Simulation summary

N on O's site in amorphous In-Ga oxide (In:Ga = 1:2), Fermi level at the conduction band minimum, against ½N2 and ½O2 by HSE06 (remark: a learned potential made the glass; not checked against measurements, and a related check on crystals missed) → standard deviation over sites of the formation energy (charge +1) 0.45 eV, standard deviation over sites of the formation energy (charge -1) 0.42 eV
O interstitial in amorphous In-Ga-Zn-O (In:Ga:Zn = 3:1:1), mean over sites by r2SCAN (remark: a learned potential made the glass; not checked against measurements, and a related check on crystals missed; the RPA puts such levels lower in energy) → transition level below conduction band (0/-2) 0.49 eV